DFT results

baddeleyite (ZrO2), complex of nitrogen incorporated on the oxygen sublattice and nitrogen incorporated on the oxygen sublattice, charge +3, at a 3-fold site of O, C1 symmetry, local vibrational mode: the only one, mainly a stretch of N-N | HSE06 at r2SCAN's lattice (remark: its lab check passed, but had no case like this) | ω_harm 1995 cm-1
4H-SiC, complex of a carbon interstitial and a nitrogen interstitial, 4H polytype, charge -1, C1 symmetry, local vibrational mode: the 2nd highest of 7, shared by the defect's N and C | HSE06 at r2SCAN's lattice | ω_harm 1278 cm-1
bare (0001) facet of β-phase Si3N4, band of the N-C stretch of CH3 bonded to N (mixed with the rock of CH3 bonded to C; the higher in wavenumber of 2 such; one mode per cell) at the reacting site after the step Hf(NEtMe)4 → Hf(NEtMe)3* + NEtMe*, 1.5 nm² cell | rev-vdW-DF2 (remark: such values missed their lab check in r2SCAN+rVV10; the product may have lower forms) | harmonic vibrational wavenumber ν̃ 1006 cm-1
H–Si(100)(2×1) with one Si–H bond per dimer atom, band of the bend of CH bonded to two C and Ru (the 2nd highest in wavenumber of 6 such; one mode per cell) at the reacting site after the step Si-H* + RuCp2 → Si-Ru(C5H5)* + CpH, 1.2 nm² cell | r2SCAN+rVV10 (remark: the product may have lower forms) | harmonic vibrational wavenumber ν̃ 1270 cm-1 | harmonic band position after H → D exchange 997 cm-1
HfO2(-111) (monoclinic, hydroxylated, terminal OH 2.3/nm², bridging OH 2.3/nm²), band of the Hf-O stretch of O bonded to Hf and Si (mixed with the skeletal bend at Si bonded to three C and O; one mode per cell) at the reacting site after the step O-H* + SiMe3Cl → O-SiMe3* + HCl, 1.3 nm² cell | PBEsol (remark: such values missed their lab check in r2SCAN+rVV10; the product may have lower forms; less sure, as it couples to atoms that were held) | harmonic vibrational wavenumber ν̃ 410 cm-1
OH-terminated α-cristobalite SiO2(101) with 4.9 single Si-OH groups per nm², band of the Mo-O stretch of OH bonded to Mo (mixed with the motion of the slab's own bonds; one mode per cell) at the reacting site after the step O-MoCl4* + H2O → O-MoCl3(OH)* + HCl (earlier: MoCl5 binds at O-H and loses Cl as HCl), 1.6 nm² cell | rev-vdW-DF2 (remark: such values missed their lab check in r2SCAN+rVV10; the product may have lower forms; less sure, as it couples to atoms that were held) | harmonic vibrational wavenumber ν̃ 701 cm-1
gaseous BFCl2, name: dichlorofluoroborane | ωB97X-D3(BJ) | harmonic frequency 1 of 6 (lowest to highest) 267 cm-1 | harmonic frequency 2 of 6 (lowest to highest) 366 cm-1 | harmonic frequency 3 of 6 (lowest to highest) 529 cm-1 | harmonic frequency 4 of 6 (lowest to highest) 568 cm-1 | harmonic frequency 5 of 6 (lowest to highest) 1018 cm-1 | harmonic frequency 6 of 6 (lowest to highest) 1339 cm-1
gaseous InH2Br, name: bromodihydridoindium | ωB97X-D3(BJ) | harmonic frequency 1 of 6 (lowest to highest) 262 cm-1 | harmonic frequency 2 of 6 (lowest to highest) 404 cm-1 | harmonic frequency 3 of 6 (lowest to highest) 546 cm-1 | harmonic frequency 4 of 6 (lowest to highest) 592 cm-1 | harmonic frequency 5 of 6 (lowest to highest) 1913 cm-1 | harmonic frequency 6 of 6 (lowest to highest) 1916 cm-1
gaseous CCl2I⁻, singlet, anion of: dichloroiodomethyl radical | ωB97X-D3(BJ) | harmonic frequency 1 of 6 (lowest to highest) 159 cm-1 | harmonic frequency 2 of 6 (lowest to highest) 176 cm-1 | harmonic frequency 3 of 6 (lowest to highest) 290 cm-1 | harmonic frequency 4 of 6 (lowest to highest) 459 cm-1 | harmonic frequency 5 of 6 (lowest to highest) 577 cm-1 | harmonic frequency 6 of 6 (lowest to highest) 580 cm-1
α-Al2O3(0001) (hydroxylated, bridging OH: 15.3 nm⁻²), band of the bend of OH bonded to two Al (the 3rd highest in wavenumber of 3 such; one mode per cell) at the reacting site after the step O-H* + MoF6 → O-MoF5* + HF, 1.4 nm² cell | PBEsol (remark: such values missed their lab check in r2SCAN+rVV10; the product may have lower forms) | harmonic vibrational wavenumber ν̃ 786 cm-1
gaseous NbOF2⁻, singlet, anion of: difluorooxoniobium | ωB97X-D3(BJ) | harmonic frequency 1 of 6 (lowest to highest) 106 cm-1 | harmonic frequency 2 of 6 (lowest to highest) 154 cm-1 | harmonic frequency 3 of 6 (lowest to highest) 246 cm-1 | harmonic frequency 4 of 6 (lowest to highest) 561 cm-1 | harmonic frequency 5 of 6 (lowest to highest) 619 cm-1 | harmonic frequency 6 of 6 (lowest to highest) 986 cm-1
gaseous GeFI2⁺, singlet, cation of: fluorodiiodogermyl radical | ωB97X-D3(BJ) | harmonic frequency 1 of 6 (lowest to highest) 75 cm-1 | harmonic frequency 2 of 6 (lowest to highest) 134 cm-1 | harmonic frequency 3 of 6 (lowest to highest) 174 cm-1 | harmonic frequency 4 of 6 (lowest to highest) 237 cm-1 | harmonic frequency 5 of 6 (lowest to highest) 382 cm-1 | harmonic frequency 6 of 6 (lowest to highest) 792 cm-1